Computed values

Task: estimate the PBEsol result for Rb2MoWCl12 (R-3m) (remark: doubtful: the cells may be in different spin or electronic states, so their differences needn't come from the stated change).
Answer: mixing energy relative to RbWCl6 and RbMoCl6 in the R-3m structure -11.32 meV/atom